Calculated properties

Crystal  Symmetry  System  Functional  ⟨δ⟩ relative to InSb [mm/s]
AgSb2TeS3  R-3m, No. 166  Mössbauer hyperfine parameters of 121Sb  r²SCAN+rVV10  -6.50
CoPdSb6  C2/m, No. 12  Mössbauer hyperfine parameters of 121Sb  r²SCAN+rVV10  -1.12
Na2Ga3Sb3  Pnma, No. 62  Mössbauer hyperfine parameters of 121Sb  r²SCAN+rVV10  0.38
ScCoSb  P-62m, No. 189  Mössbauer hyperfine parameters of 121Sb  r2SCAN meta-GGA  2.50